orthorhombic SnSiO4 (space group No. 65), in the SnGeO4 lattice by DFT-PBEsol => G_H 103.5 GPa, polycrystalline Young's modulus (Hill) 255.7 GPa, Voigt-Reuss-Hill Poisson ratio ν_VRH 0.234, polycrystalline longitudinal sound velocity 7.433 km s⁻¹, transverse elastic wave velocity in the polycrystal 4.377 km s⁻¹
CoRuSi2 (space group P4mm) by PET-OMat-S (machine-learned potential) => G_H 74.98 GPa, polycrystalline Young's modulus (Hill) 199.7 GPa, Voigt-Reuss-Hill Poisson ratio ν_VRH 0.332, polycrystalline longitudinal sound velocity 6.419 km s⁻¹, transverse elastic wave velocity in the polycrystal 3.219 km s⁻¹, Debye temperature from elastic constants 464.4 K
tetragonal LaLuGa2O6 (space group No. 123) by DFT-PBE => G_H 89.13 GPa, polycrystalline Young's modulus (Hill) 229.7 GPa, elastic stiffness c11 306.6 GPa, elastic stiffness c12 125.7 GPa, elastic stiffness c13 111.4 GPa
monoclinic Cu2CdZnO4 (space group No. 8) by MACE-MPA-0 (machine-learned potential) => G_H 20.82 GPa, polycrystalline Young's modulus (Hill) 58.67 GPa, Voigt-Reuss-Hill Poisson ratio ν_VRH 0.409, polycrystalline longitudinal sound velocity 4.803 km s⁻¹, transverse elastic wave velocity in the polycrystal 1.887 km s⁻¹, Debye temperature from elastic constants 270.1 K
wurtzite ZnO by PW91 => G_H 41.83 GPa, polycrystalline Young's modulus (Hill) 113.7 GPa, elastic stiffness c11 192.8 GPa, elastic stiffness c12 110.2 GPa, elastic stiffness c13 98.60 GPa; vs lab value: shear modulus = 44 GPa (wurtzite, ceramic), Young's modulus = 129 GPa (approximate, value used for microwire), C11 = 207 GPa (hexagonal, single crystal, 293 K, ultrasonic), C12 = 121 GPa (wurtzite), C13 = 104 GPa (zincite, single crystal, 298 K)
tetragonal Al3As2Sb (space group No. 119) by PET-MAD-S 1.6 (machine-learned potential) => G_H 35.16 GPa, polycrystalline Young's modulus (Hill) 88.56 GPa, elastic stiffness c11 112.8 GPa, elastic stiffness c12 24.67 GPa, elastic stiffness c13 45.83 GPa, elastic stiffness c33 93.23 GPa
CsCl-type CsF (space group No. 221) by DFT (LDA) => G_H 15.92 GPa, polycrystalline Young's modulus (Hill) 42.39 GPa, energy relative to the rock-salt phase 56.62 meV per atom, Voigt-Reuss-Hill Poisson ratio ν_VRH 0.332; vs lab value: CsF (NaCl structure, Fm-3m): shear modulus = 9.61 GPa (polycrystal, 298 K, Voigt-Reuss-Hill average of single-crystal constants, from single-crystal elastic constants), Young's modulus = 25.41 GPa (polycrystal, 298 K, Voigt-Reuss-Hill average of single-crystal constants, from single-crystal elastic constants), Poisson's ratio = 0.323 (polycrystal, 298 K, Voigt-Reuss-Hill average of single-crystal constants, from single-crystal elastic constants)
PtCoGeSi (space group Pm) by PET-OMat-S (machine-learned potential) => G_H 70.60 GPa, polycrystalline Young's modulus (Hill) 185.1 GPa, Voigt-Reuss-Hill Poisson ratio ν_VRH 0.311, polycrystalline longitudinal sound velocity 4.985 km s⁻¹, transverse elastic wave velocity in the polycrystal 2.610 km s⁻¹, Debye temperature from elastic constants 358.9 K
cubic TiSiO4 (space group No. 216), initial symmetry F-43m by PBE+U => G_H 24.21 GPa, polycrystalline Young's modulus (Hill) 67.53 GPa, elastic stiffness c11 127.5 GPa, elastic stiffness c12 96.35 GPa, elastic stiffness c44 32.53 GPa
orthorhombic Ta2SiGe (space group No. 47) by PET-OMAD-S (machine-learned potential) => G_H 60.47 GPa, polycrystalline Young's modulus (Hill) 162.7 GPa
tetragonal Mn4CoNi5 (space group No. 123) by PET-OMat-S (machine-learned potential) (remark: doubtful: it relaxed to a cell whose proportions differ from the given one's by over 8%) => G_H 55.28 GPa, polycrystalline Young's modulus (Hill) 147.2 GPa, elastic stiffness c11 218.3 GPa, elastic stiffness c12 63.38 GPa, elastic stiffness c13 150.8 GPa, elastic stiffness c33 203.2 GPa
trigonal Ga6Al2PAs7 (space group No. 156) by MACE-MPA-0 (machine-learned potential) => G_H 33.75 GPa, polycrystalline Young's modulus (Hill) 87.62 GPa, elastic stiffness c11 119.7 GPa, elastic stiffness c12 55.11 GPa, elastic stiffness c13 37.84 GPa, elastic stiffness c33 149.7 GPa
orthorhombic Fe2CoPt (space group No. 47) by EAM (force field) => G_H 40.33 GPa, polycrystalline Young's modulus (Hill) 112.1 GPa, Voigt-Reuss-Hill Poisson ratio ν_VRH 0.390, polycrystalline longitudinal sound velocity 4.192 km s⁻¹, transverse elastic wave velocity in the polycrystal 1.781 km s⁻¹, Debye temperature from elastic constants 262.2 K
FeSi-type RuSi (space group No. 198), P = 4.5 GPa by DFT-PBE => G_H 108.2 GPa, polycrystalline Young's modulus (Hill) 281.0 GPa, elastic stiffness c11 329.3 GPa, elastic stiffness c12 183.5 GPa, elastic stiffness c44 141.1 GPa
orthorhombic GeSe (space group No. 62), in the GeS lattice by rVV10 => G_H 27.08 GPa, polycrystalline Young's modulus (Hill) 69.45 GPa, Voigt-Reuss-Hill Poisson ratio ν_VRH 0.282
trigonal Al3P2As (space group No. 156) by PET-OMat-S (machine-learned potential) => G_H 43.78 GPa, polycrystalline Young's modulus (Hill) 110.4 GPa, elastic stiffness c11 143.4 GPa, elastic stiffness c12 48.22 GPa, elastic stiffness c13 38.68 GPa, elastic stiffness c33 153.3 GPa